First-principles data

According to DFT-PBEsol, wurtzite GaN with Be on 12.5% of the cation sites and compensating vacancies on 4.17% of the N sites (stress-free, one quasi-random Ga42Be6N46 cell, single domain) (remark: the same calculation in r2SCAN+rVV10 missed its lab check) has a piezoelectric constant d33 of 2.8 pm/V, a piezoelectric constant d31 of -1.5 pm/V, a piezoelectric constant d15 of -3.3 pm/V and a piezoelectric constant d33,f of a clamped film (along c) of 2.03 pm/V.

According to rev-vdW-DF2, a layer of Br adatoms on the Si-terminated C49-TiSi2(021) surface (a < c < b setting) (1.36 nm² surface supercell) has a work function (0.7 per nm²) of 4.85 eV, a mean Bader charge per adsorbate (0.7 per nm²) of -0.60 e, a work function (3.7 per nm²) of 4.48 eV, a mean Bader charge per adsorbate (3.7 per nm²) of -0.60 e, a work function (5.2 per nm²) of 4.98 eV and a mean Bader charge per adsorbate (5.2 per nm²) of -0.59 e.

At the transition-state theory on rev-vdW-DF2//r2SCAN+rVV10 level, the reaction O-H* + Hf(NMe2)4 → O-Hf(NMe2)3* + HNMe2 (Hf(NMe2)4 = tetrakis(dimethylamido)hafnium) at a full inhibitor layer of bis(dimethylamino)dimethylsilane (bound by SiMe2(NMe2)2 + H* → SiC4H12N* + C2H7N; 2.0 per nm²), less one molecule per cell, on amorphous TiO2 with 4.1 OH/nm² (10 Pa gas pressure, 1.46 nm² cell) (remark: not checked against measurements; an unconfirmed saddle; one patch of a glass that a learned potential made; with estimated vibrations) shows a log10 of the net rate per site in s⁻¹, ignoring competing reactions (150 °C) of 3.4, a log10 of the net rate per site in s⁻¹, ignoring competing reactions (250 °C) of 1.8 and a log10 of the net rate per site in s⁻¹, ignoring competing reactions (350 °C) of 0.5.

According to r2SCAN+rVV10, a 5-layer stack of WS2 in AbA BcB AbA BcB CbC stacking (stacking sequence read from the bottom up, capital letters denote anions) (remark: not checked against measurements) has a mean electrostatic potential at layer 5's atoms minus layer 4's (from the bottom) of -7.5 mV and an electron transfer upward from layer 4 to layer 5 of 0.05 ×10¹² cm⁻².

According to scalar-relativistic ωB97M-V, an isolated neutral Br–Sr atom pair (zero of energy at infinitely separated atoms, lowest electronic state obtained) (remark: not checked against measurements) has an interaction energy (1.3 Å apart) of 59.90 eV, an interaction energy (1.4 Å apart) of 41.73 eV, an interaction energy (1.5 Å apart) of 29.16 eV, an interaction energy (1.6 Å apart) of 19.76 eV, an interaction energy (1.8 Å apart) of 7.915 eV and an interaction energy (2 Å apart) of 1.674 eV.

According to r2SCAN+rVV10, the etch step (*Si)2(*SiH)SiH + HF(g) + H2O(g) → (*Si)2(*SiH)SiF + H2(g) + H2O(g) (HF replacing H, with H2O as the proton's relay) on Si(100)-(2×1), with one H on each dimer atom (1.18 nm² cell) (remark: this method missed its lab check on barriers) has an activation barrier (from the adsorbed state) of 1.09 eV, a transition-state energy (relative to the separated reactants) of 0.32 eV, a reverse barrier (from the adsorbed products) of 1.73 eV and an overall barrier (largest rise from any state to a later one, desorption included) of 1.09 eV.

According to DFT-r2SCAN, a complex of H in an interstitial position and a vacancy on the O sublattice in quartz (SiO2) (P3221) (charge -1, C1 symmetry, local vibrational mode: the highest of 2, mainly a stretch of Si-H) has a share of the mode's kinetic energy (on the defect's H) of 0.97, a share of the mode's kinetic energy (on a Si 1.53 Å from the defect's H) of 0.02 and an angle of the motion from the c axis (for the defect's H) of 61 degrees.

At the PBEsol on HSE06 geometries level, a vacancy of Si in Si2N2O (Cmc21) (charge -3, spin 1/2, about C1 symmetry, nucleus: Si with 2 O at 1.67 Å and 2 N at 1.67 to 1.74 Å, part of the defect, 1.67 Å from the atom with the most spin) (remark: the isotropic part lacks core polarization) shows an isotropic ²⁹Si hyperfine coupling a of 18.9 MHz and an axial ²⁹Si hyperfine coupling b (A∥ = a + 2b) of -2.14 MHz.

According to DFT-r2SCAN, a regular Si-Si bond with added 2 F near the interface of Si4O5N2 on Si(001) (1.0 angstroms inside the silicon from interface 1) (remark: one site in one model; not checked against measurements) has a binding energy (positive if bound) relative to 2 free F atoms (charge 0 before and after) of 9.56 eV, a binding energy (positive if bound) relative to 2 free F atoms (Fermi level at the VBM of Si) of 9.56 eV, a binding energy (positive if bound) relative to 2 free F atoms (Fermi level at mid-gap of Si) of 9.56 eV and a binding energy (positive if bound) relative to 2 free F atoms (Fermi level at the CBM of Si) of 9.56 eV.

According to DFT-HSE06, a complex of a vacancy on the N sublattice and Si on the N site in beta-Si3N4 (charge +1, spin 1/2, on the N site with 3 Si at a mean 1.73 Å and the N site with 3 Si at a mean 1.74 Å, about C1 symmetry, nucleus: N with 3 Si at 1.71 to 1.73 Å, 1.73 Å from the atom with the most spin) has a principal ¹⁴N hyperfine value (smallest in size) of 16.9 MHz, a principal ¹⁴N hyperfine value (middle in size) of 17.2 MHz, a principal ¹⁴N hyperfine value (largest in size) of 24.5 MHz and a core-polarization part of the isotropic ¹⁴N hyperfine coupling of -1.88 MHz.

At the r2SCAN ΔSCF on r2SCAN+rVV10 geometries level, a surface Ga atom (bonded to 3 As, and to Cl and Hf of the adsorbate; 0.6 Å below the adsorbate-free surface's top heavy atom) beside intact adsorbed HfCl4 on bare GaAs(110) (coverage 0.74 per nm²) (remark: its lab check passed, but had no case like this) shows a core-level Ga 2p3/2 binding-energy shift (relative to the substrate's own line) of 0.28 eV, an initial-state part of the Ga 2p3/2 shift (relative to the substrate's own line) of 0.07 eV and a final-state (screening) part of the Ga 2p3/2 shift (relative to the substrate's own line) of 0.21 eV.

At the rev-vdW-DF2 level, the reaction Ru(C2H5)Cp(CO)2* → RuCp(CO)2* + C2H5* on Ru(0001) precovered with 3.1 C2H5 per nm² (1.59 nm² surface supercell) (remark: the barrier may be too high, as the path starts above the reactants' lowest state) shows a Ru-C distance in the transition state (breaking bond) of 2.48 Å, a magnitude of the transition state's imaginary frequency (rigid slab) of 303 cm-1, a net Bader charge on the adsorbate in the transition state of -1.01 e and a zero-point correction to the forward barrier of -0.12 eV.

According to DFT-r2SCAN, ferroelectric orthorhombic (Pca2_1) ZrO2 with 4.69% uncompensated oxygen vacancies (per O site) (Zr32O61 supercell, cell shape and volume relaxed to zero stress) (remark: not checked against measurements) has a Hill bulk modulus of 193 GPa and a Hill shear modulus of 102 GPa.

At the HSE06-D3(BJ)//r2SCAN+rVV10 level, the reaction O-H* + Zr(NMe2)4 → O-Zr(NMe2)3* + HNMe2 (Zr(NMe2)4 = tetrakis(dimethylamido)zirconium) at a full inhibitor layer of (dimethylamino)trimethylsilane (bound by SiMe3(NMe2) + H* → SiC3H9* + C2H7N; 3.0 per nm²), less one molecule per cell, on hydroxylated m-ZrO2(-111) surface (4.5 bridging OH/nm²) (1.33 nm² surface unit cell) (remark: not checked against measurements; a higher saddle may lie on the way; an unconfirmed saddle) shows a transition-state energy (relative to the separated reactants) of -0.90 eV, an activation barrier (from the adsorbed state) of 0.44 eV and a shift of the transition-state energy by the inhibitor (inhibited less uninhibited surface, each at its best site) of 1.90 eV.

According to TASK on r2SCAN+rVV10 geometries, a shorted capacitor of tetragonal (P4mm) PbTiO3 (001) between RuO2-ended SrRuO3(001) electrodes (17 cation planes thick, ending in PbO, cubic perovskite SrRuO3 strained to fit the film, abrupt single-domain model, with Ba in place of all the outermost cations at its top interface, polarized away from the top interface) (remark: the same calculation in HSE06 missed its lab check; sensitive to spin; a band edge is near the Fermi level in r2SCAN+rVV10, so carriers may spill into the film) has an electron barrier (interface that the polarization points away from) of 1.90 eV, an electron barrier (interface that the polarization points toward) of 0.24 eV, a hole barrier (interface that the polarization points away from) of 0.58 eV and a hole barrier (interface that the polarization points toward) of 2.23 eV.

At the r2SCAN ΔSCF on r2SCAN+rVV10 geometries level, an O atom (bonded to 2 Si of the surface) of reacted RuO4 (split into O3Ru (on Ni and Si) and O (on Si)) on clean (010)-oriented NiSi surface (Pnma convention, b shorter than a and c) (surface concentration Γ = 0.89 nm⁻²) (remark: its lab check passed, but had no case like this; the thin slab distorts; the surface is metastable, as it has a lower form; other products may be lower) shows a core-level O 1s binding energy (from the Fermi level, calibrated to one measured line) of 530.56 eV.